{"compound": "SrZrN2", "space_group": "R-3m", "method": "DFT (r2SCAN)", "G-modulus [GPa]": 117, "Young's modulus E [GPa]": 283}
{"compound": "Sn2La2O7 pyrochlore", "method": "hybrid DFT (HSE06)", "calculated band gap [eV]": 4.48, "experimental value": "band gap 4.5 eV (pyrochlore)"}
{"compound": "SnZnMgO4", "space_group": "P4122", "method": "DFT (r2SCAN)", "mass density [g/cm^3]": 5.64, "energy above the convex hull of competing phases [meV/atom]": -16, "cohesive energy of the solid [eV per atom]": 4.68}
{"compound": "Al16CuAg15Se8S24", "space_group": "P1", "method": "r²SCANh", "calculated band gap including spin-orbit coupling [eV]": 2.73, "mass density [g/cm^3]": 4.18, "energy above the convex hull of competing phases [meV/atom]": 7}
{"compound": "Al8As7N", "space_group": "F-43m", "method": "r²SCAN+rVV10", "elongation of the equilibrium crystal habit": 1, "flatness of the Wulff construction": 1, "largest {hkl} Wulff area fraction [%]": 99, "mean specific surface energy of the Wulff polyhedron [J m-2]": 0.823, "formation energy E_f of 5 nm NPs [eV per atom]": -0.438, "ECS sphericity": 0.91}
{"compound": "GaPdTa", "space_group": "P63/mmc", "system": "treated as non-magnetic", "method": "DFT (r2SCAN)", "enthalpy of formation [eV per atom]": -0.37}
{"compound": "ZnSrOTe", "space_group": "P63mc", "method": "hybrid DFT (HSE06)", "calculated band gap [eV]": 2.96}
{"compound": "YO", "space_group": "Fm-3m", "method": "DFT (r2SCAN)", "mass density [g/cm^3]": 6.32, "cohesive energy of the solid [eV per atom]": 6.47, "electronic DOS g(EF) [per eV per atom]": 0.391}
{"compound": "TiTa8", "space_group": "I4/mmm", "system": "(101) surface", "method": "DFT-PBEsol", "surface energy per unit area [J m-2]": 2.66}
{"compound": "TlSc3", "space_group": "Pm-3m", "method": "DFT (r2SCAN)", "incompressibility [GPa]": 66}
{"compound": "ordered HgTe0.8Se0.2", "space_group": "P3m1", "method": "r²SCAN+rVV10", "incompressibility [GPa]": 44}
{"compound": "CuCsO2", "space_group": "Cmcm", "method": "DFT (r2SCAN)", "mass density [g/cm^3]": 4.33, "energy above the convex hull of competing phases [meV/atom]": -76, "cohesive energy of the solid [eV per atom]": 3.71}